Simulation summary

InAlPSb (space group Pmm2), at 1 GPa by DFT (PBEsol) → lowest Γ-point phonon frequency excluding acoustic modes (imaginary reported as negative) 61.04 cm-1, direction-averaged lattice contribution to the thermal conductivity at 300 K 17.38 W/m·K, orientation-averaged phonon thermal conductivity at 300 K for isotopically pure material 17.50 W/m·K
TaVWRu (space group P4mm), -4.5% uniaxial strain along [110] by rVV10 → N(E) within ~0.2 eV of E$_F$ 0.529 states/eV per atom, average band velocity magnitude at E$_F$ 3.234 10⁵ m/s, strain energy 26.01 meV per atom, longitudinal stress in uniaxial tension (+) or compression (−) -11.54 GPa